Crystal  Space group  Functional  Remark  Formation energy per atom [eV atom⁻¹]
ZrNi2Sn  P63/mmc  r2SCAN+rVV10  doubtful: it includes the strain energy of another functional's geometry  -0.55
LiScTiRuO6  P2_1  N12  doubtful: it includes the strain energy of another functional's geometry  -2.30